crystal  system  theory  remark  result
clean α-Al₂O₃(0001) surface  ordered monolayer of the phosphonic acid C11H26NO3P (R-PO(OH)2 → RPO3H* + H*, R = 11-aminoundecyl, H* on a surface anion), packing density 3.41 molecules/nm², 2 per supercell  BEEF-vdW on rev-vdW-DF2 geometries  this kind of calculation missed its lab check; such changes were mostly too negative; protons moved, so the layer isn't quite the equation's product; includes a rearrangement of the surface  ΔΦ (vacuum level shift, no band bending) -0.40 eV
bare rutile SnO2(110)  ordered monolayer of the carboxylic acid C7H6O2 (R-COOH → RCOO* + H*, R = phenyl, H* on a surface anion), 2.33 molecules per nm², 1 per cell  r2SCAN+rVV10 on rev-vdW-DF2 geometries  this kind of calculation missed its lab check; sensitive to the slab's thickness; such changes were mostly too negative  ΔΦ (vacuum level shift, no band bending) -2.57 eV
bare Ni(111)  ordered monolayer of the carboxylic acid C13H26O2 (R-COOH → RCOO* + ½ H2, R = dodecyl), 3.85 molecules per nm², 1 per cell  optB88-vdW on rev-vdW-DF2 geometries  this kind of calculation missed its lab check; such changes were mostly too negative; noisy by about 0.05 eV  ΔWF upon coating -1.28 eV
clean rhodium (111) surface  ordered monolayer of the thiol C2H6S (R-SH → RS* + ½ H2, R = ethyl), packing density 4.6 molecules/nm², 2 per supercell  r2SCAN+rVV10 on rev-vdW-DF2 geometries  this kind of calculation missed its lab check; such changes were mostly too negative  ΔWF upon coating -1.70 eV
anatase-type TiO₂ with a clean exposed (101) plane  ordered monolayer of the thiol C11H25NS (R-SH → RS* + H*, R = 11-aminoundecyl, H* on a surface anion), packing density 2.58 molecules/nm², 1 per supercell  r2SCAN+rVV10 on rev-vdW-DF2 geometries  this kind of calculation missed its lab check; such changes were mostly too negative; protons moved, so the layer isn't quite the equation's product  ΔΦ (vacuum level shift, no band bending) -1.10 eV
clean silver (111) surface  ordered monolayer of the amine C12H27N (R-NH2 → RNH2*, R = dodecyl), packing density 4.63 molecules/nm², 1 per supercell  r2SCAN+rVV10 on rev-vdW-DF2 geometries  this kind of calculation missed its lab check; such changes were mostly too negative  ΔWF upon coating -2.47 eV
clean TiN(100)  ordered monolayer of the carboxylic acid C7HF5O2 (R-COOH → RCOO* + ½ H2, R = pentafluorophenyl), packing density 2.8 molecules/nm², 1 per supercell  rev-vdW-DF2  this kind of calculation missed its lab check; such changes were mostly too negative  ΔWF upon coating 1.14 eV
bare AlN(10-10)  ordered monolayer of the phosphonic acid C12H11O3P (R-PO(OH)2 → RPO3H* + H*, R = biphenyl-4-yl, H* on a surface anion), 2.59 molecules per nm², 2 per cell  rev-vdW-DF2  this kind of calculation missed its lab check; such changes were mostly too negative; protons moved, so the layer isn't quite the equation's product  ΔΦ (vacuum level shift, no band bending) 1.43 eV
bare tetragonal SrTiO3(001), TiO2-ended  ordered monolayer of the amine C6H7N (R-NH2 → RNH2*, R = phenyl), packing density 2.2 molecules/nm², 2 per supercell  rev-vdW-DF2  this kind of calculation missed its lab check; such changes were mostly too negative  ΔΦ (vacuum level shift, no band bending) -1.27 eV